Simulation summary

Task: estimate the r2SCAN result for a thin (100)-oriented layer of BrHSTl2 (about 12 Å thick (on the ordered crystal's own axes), with In for the outermost Tl).
Answer: ionization potential 4.9 eV

Q: What does HISS give for Bi substituting for Se in a sheet of Ga2SeS (1 in 8) (remark: doubtful)?
A: The ionization potential is 6.3 eV.

Q: What does TM give for a sheet of SbS2 (C2/m) (2 layers)?
A: The ionization potential is 4.8 eV.

Task: estimate the PBEsol result for the (10-11) surface of CoAs2O6 (P-31m) (6.1 Å film) (remark: not the ground state).
Answer: ionization potential 6.0 eV

Q: What does HSE12s give for a (010)-oriented BrHK2S surface (P21/m) (14.4 Å film)?
A: The ionization potential is 5.6 eV.

Q: What does TASK give for a (11-20)-oriented LiPSr surface (P63/mmc) (8.7 Å film)?
A: The ionization potential is 3.1 eV.

Q: What does optPBE-vdW give for the (001) surface of RuZnO4 (P2/c) (7.5 Å film)?
A: The ionization potential is 6.4 eV.

Q: What does r2SCAN give for the (001) surface of Sc4OsCl4 (C2/c) (12.1 Å film)?
A: The ionization potential is 3.4 eV.

Q: What does r2SCAN give for mercury on the copper site in a sheet of CuC4N2H4Cl2 (1 in 4)?
A: The ionization potential is 5.9 eV.

Task: estimate the r2SCAN result for a (100)-oriented F5Fr2OV surface (I4mm) (9.5 Å film).
Answer: ionization potential 7.8 eV

Q: What does HSE06 give for a (010)-oriented O6SrTa2 surface (C2/m) (5.8 Å film)?
A: The ionization potential is 7.4 eV.

Task: estimate the r²SCAN+D3(BJ)-ATM result for an atomically thin sheet of MoSSe (remark: doubtful).
Answer: ionization potential 6.2 eV

Q: What does PBEsol+D3 give for the (100) surface of Al5P2AsSb2 (Imm2) (4.1 Å film)?
A: The ionization potential is 5.5 eV.

Q: What does r2SCAN give for the (11-20) surface of ZnIn4P4S (R3m) (8.2 Å film)?
A: The ionization potential is 5.5 eV.

Task: estimate the r²SCAN+D3(BJ)-ATM result for a (11-20)-oriented rhombohedral O4SrU surface (3.9 Å film).
Answer: ionization potential 5.1 eV

Task: estimate the PBEsol result for the (001) surface of ScAsSe (Pnma) (4.5 Å film).
Answer: ionization potential 5.3 eV

Q: What does HSE06 give for a (001)-oriented AuCaScTe3 surface (P21/m) (9.6 Å film)?
A: The ionization potential is 5.1 eV.

Task: estimate the r2SCAN result for a (11-20)-oriented Al2Ga2NP3 surface (R3m) (7.3 Å film).
Answer: ionization potential 5.7 eV

Task: estimate the HSEsol result for a (110)-oriented Mg2N3Ta surface (C2/c) (5.0 Å film).
Answer: ionization potential 5.1 eV

Q: What does HISS give for the (010) surface of Cs2PdSb2 (Cmcm) (15.1 Å film)?
A: The ionization potential is 2.7 eV.

Task: estimate the r²SCAN+D3(BJ)-ATM result for a (010)-oriented Cs4O4Rh surface (C2/m) (6.6 Å film).
Answer: ionization potential 1.9 eV

Q: What does HSE06 give for a (110)-oriented Ni3Rb2S4 surface (Fmmm) (5.0 Å film)?
A: The ionization potential is 3.2 eV.

Q: What does r2SCAN give for a (100)-oriented ordered Hg0.75Zn0.25Te surface (I-42m) (12.8 Å film)?
A: The ionization potential is 5.4 eV.

Q: What does r2SCAN give for an atomically thin sheet of AlB2N3?
A: The ionization potential is 5.6 eV.

Q: What does HSEsol give for an atomically thin sheet of Ge2S3Se5Sn2 (Pm) (3 layers) (remark: doubtful)?
A: The ionization potential is 6.6 eV.

Q: What does r2SCAN give for a (100)-oriented Cu2S3Si surface (Cmc21) (10.8 Å film)?
A: The ionization potential is 5.3 eV.

Q: What does HISS give for the (11-20) surface of KHS (R3m) (7.4 Å film)?
A: The ionization potential is 5.8 eV.

Q: What does r2SCAN give for the (010) surface of Pb2FeBiO6 (C2/m) (5.7 Å film) (remark: not the ground state)?
A: The ionization potential is 5.7 eV.

Q: What does HSE06 give for a (010)-oriented ordered Mg0.5Cd0.5S surface (Cm) (10.2 Å film)?
A: The ionization potential is 6.9 eV.

Q: What does HSE06 give for a (010)-oriented As3Ga2In3P2 surface (Cm) (8.2 Å film)?
A: The ionization potential is 5.5 eV.

Q: What does HISS give for the (100) surface of MgZn5O6 (C2/m) (6.4 Å film)?
A: The ionization potential is 6.2 eV.

Task: estimate the WC result for the (100) surface of Cd5HgTe6 (C2) (20.7 Å film).
Answer: ionization potential 5.1 eV